Task: estimate the r2SCAN meta-GGA result for a (1 0 0)-oriented surface of CaZnO₂ (#62) (terminated by O over CaZn).
Answer: surface energy 1.37 J/m2

Task: estimate the HSE06 hybrid DFT result for La on Al's site next to Zr on Al's site in α-Al2O3 (R-3c) (remark: some electrons of La_Al–Zr_Al(-2) may be the host's own).
Answer: net spin moment (charge -2) 1 μB

Task: estimate the r2SCAN+rVV10 with HSE06 band edges result for the point defect Cr_Sn in Pt₂SnS₆ (#12) (at the chemical potential limit most favorable to the defect) (remark: further charges may be stable).
Answer: formation energy with Fermi level in mid gap 0.46 eV

Task: estimate the r2SCAN meta-GGA result for a substitutionally disordered alloy of HfRh₀.₇₃₃Co₀.₂₆₇ (#221).
Answer: mean nearest neighbour distances (Hf–Rh) 2.81 Å and mean nearest neighbour distances (Hf–Co) 2.79 Å

Task: estimate the r2SCAN with HSE06 band edges result for the point defect N_S in Ag₂BeGeS₄ (#82) (at the chemical potential limit most favorable to the defect).
Answer: formation energy with Fermi level in mid gap 2.21 eV

Q: What does r2SCAN with HSE06 band edges give for the point defect O_F in ScInF₄ (#15) (Wyckoff site 8f, x = 0.21, y = 0.46, z = 0.69)?
A: The unpaired electrons (charge +1) is 0.00, the unpaired electrons (charge 0) is 1 and the unpaired electrons (charge -1) is 0.00.

Task: estimate the r2SCAN meta-GGA result for a (0 1 1)-oriented surface of RhZn₅ (#71) (terminated by half a layer of Zn over Zn and Zn).
Answer: outer atoms move out from slab middle (Zn) -0.15 Å

Task: estimate the r2SCAN with HSE06 band edges result for the point defect Caᵢ in CaTa₂O(P₄O₁₃)(P₂O₇) (#12) (remark: further charges may be stable).
Answer: transition level above valence band (+2/+1) 3.57 eV and transition level below conduction band (+2/+1) 1.25 eV